DFT results

Within PBE0, CdZnSi₂O₆ (R3, rhombohedral) is found to have a calculated min. direct gap of 5.776 eV.